MACE-MPA-0 (machine-learned potential) run on Ba3SrSb4O14 (Amm2) (remark: doubtful: the cell and its end members may not have kept one structure) finished: excess enthalpy over a mechanical mixture of Cmcm Sr2Sb2O7 and Cmcm Ba2Sb2O7 = 3.721 meV/atom